{"compound": "gaseous Y(NEtMe)2", "system": "name: bis(ethylmethylamido)yttrium", "method": "ωB97M-V//ωB97X-D3(BJ)", "remark": "not checked against measurements", "AIE (cation rearranges) [eV]": 4.77}
{"compound": "gaseous LaH(iPr)", "system": "name: hydrido(isopropyl)lanthanum", "method": "ωB97M-V//ωB97X-D3(BJ)", "remark": "not checked against measurements", "IE_ad [eV]": 4.87}
{"compound": "gaseous CrO2H(OiPr)", "system": "name: hydrido(isopropoxo)dioxochromium", "method": "ωB97M-V//ωB97X-D3(BJ)", "remark": "not checked against measurements; unsure, as CCSD(T) disagrees; the double hybrid and the other functionals disagree", "AIE (cation rearranges) [eV]": 7.28, "vertical EA [eV]": 2.16, "adiabatic electron affinity (EA_a) [eV]": 2.80, "VDE of the anion [eV]": 3.41}
{"compound": "gaseous Ti(CF3)4", "system": "name: tetrakis(trifluoromethyl)titanium", "method": "B2GP-PLYP-D3(BJ)//ωB97X-D3(BJ)", "remark": "not checked against measurements; DFT may falsely share the charge between the ion's pieces", "adiabatic ionization energy (cation is a weakly bound complex of fragments) [eV]": 4.20}
{"compound": "gaseous WCl5(NiPr2)", "system": "name: pentachloro(diisopropylamido)tungsten", "method": "r2SCAN-D4//ωB97X-D3(BJ)", "remark": "not checked against measurements; the ion is at best metastable", "IE_ad [eV]": 8.27}
{"compound": "gaseous SeCl(NHtBu)", "system": "name: (tert-butylamido)chloroselenium", "method": "B2GP-PLYP-D3(BJ)//ωB97X-D3(BJ)", "remark": "not checked against measurements; the ion is at best metastable", "IE_ad [eV]": 8.06}
{"compound": "gaseous InCl(iPr-amd)", "system": "name: chloro(N,N'-diisopropylacetamidinato)indium", "method": "ωB97M-V//ωB97X-D3(BJ)", "remark": "not checked against measurements", "IE_ad [eV]": 6.20}
{"compound": "gaseous TeMe(NiPr2)", "system": "name: (diisopropylamido)(methyl)tellurium", "method": "ωB97M-V//ωB97X-D3(BJ)", "remark": "not checked against measurements; the ion is at best metastable", "IE_ad [eV]": 6.93}